FeCoPBr [Pmm2] by r2SCAN+rVV10 → volume 17.2 Å^3/atom
ZrTi$_{3}$Co$_{4}$Ge$_{4}$ [Cm] by HSE06 → volume 14.1 Å^3/atom
V9Mo [C2/m] by MACE-MPA-0 (machine-learned potential) → volume 13.5 Å^3/atom
Be2GeSiP4 [I-4] by HSE06 → volume 16.9 Å^3/atom